Simulation summary

Q: What does AM05 give for tetragonal Sr2ZrSnO6 (space group P4/mmm)?
A: The conduction-band effective mass is 0.32 m₀.